Simulation summary

At the DFT-PBEsol level, HfTi (C2) shows a formation energy of 0.0 eV per atom.

At the DFT-PBE level, lithium lead nitride (LiPbN) (P4₂/mmc, tetragonal) shows a bulk modulus of 59 GPa.

According to LAK, ZrSiC₂ (P3m1, trigonal) (remark: doubtful: it includes the strain energy of another functional's geometry) has a formation energy of -0.1 eV per atom.

According to DFT-PBEsol, ordered Ta₀.₅Nb₀.₅As₀.₅P₀.₅ (Imm2, orthorhombic) ((001) in-plane biaxial strain of +2%) has a density of states within about 0.2 eV of the Fermi level of 0.175 states/eV per atom.